DFT results

Within DFT (PBEsol), Sn2GeSe3 (space group P-3m1) (+3% biaxial strain in the (10-10) plane, other dimensions held) is found to have an E_strained − E_unstrained of 17.73 meV/atom and a mean in-plane normal stress in the tension-positive convention of 3.671 GPa.